{"formula": "α-cristobalite SiO2(101) with 4.9 single silanols per nm²", "case": "reaction O-Ni(acac)* + N2H4 → O-Ni(NHNH2)* + Hacac (co-reactant's ligand exchange; following O-H* + Ni(acac)2 → O-Ni(acac)* + Hacac; the grafted Ni is bonded to one O and one OH of the surface), 1.63 nm² cell", "xc": "transition-state theory on RPBE//r2SCAN+rVV10", "remark": "r2SCAN+rVV10 missed its lab check on barriers; a spin crossing wasn't calculated; this method's largest rise lies between other states", "lg(r/s⁻¹) per free surface site, gas → TS, 1 Torr, 100 °C": -0.9, "lg(r/s⁻¹) per free surface site, gas → TS, 1 Torr, 200 °C": -0.6, "lg(r/s⁻¹) per free surface site, gas → TS, 1 Torr, 300 °C": -0.4, "lg(r/s⁻¹) per free surface site, gas → TS, 1 Torr, 400 °C": -0.2, "log10 k (s⁻¹) for barrier crossing from the adsorbed state, 100 °C": 1.0, "log10 k (s⁻¹) for barrier crossing from the adsorbed state, 200 °C": 3.6}
{"formula": "Si(001)-(2×1) with SB steps having rebonded edges and H passivation away from the reaction site", "case": "reaction SiH2Cl2(g) → SiH2Cl* + Cl* (dissociative adsorption) at two neighbouring rebonded atoms at a step's foot (bare Si and bare Si), 4.73 nm² supercell", "xc": "transition-state theory on rev-vdW-DF2//r2SCAN+rVV10", "remark": "r2SCAN+rVV10 missed its lab check on barriers; a lower path may exist", "lg(r/s⁻¹) per free surface site, gas → TS, 1 Torr, 400 °C": 4.0, "lg(r/s⁻¹) per free surface site, gas → TS, 1 Torr, 600 °C": 3.4, "lg(r/s⁻¹) per free surface site, gas → TS, 1 Torr, 800 °C": 3.2, "lg(r/s⁻¹) per free surface site, gas → TS, 1 Torr, 1000 °C": 3.0}